unsupported (101) nanosheet comprising 5 cationic layers of t-ZrO2 (P42/nmc), indexed with a = 3.6 Å, b = 3.6 Å, c = 5.2 Å, coverage of 6 H2O per 45 Å² on each surface / LDA on r2SCAN+rVV10 geometries (remark: not checked against measurements) / relative energy (references: bulk monoclinic P21/c and free H2O, 0 K): -354.5 meV per cation / polymorph energy of the bulk from which the slab was cut, measured from the monoclinic (P21/c) bulk: 54.7 meV per cation